First-principles data

## WMoCuLi2O8 [P1]
PBE+U results
remark: doubtful: it includes the strain energy of another functional's geometry
formation energy referenced to the P-1 phases of Li2CuW2O8 and Li2CuMo2O8: 1.656 meV per atom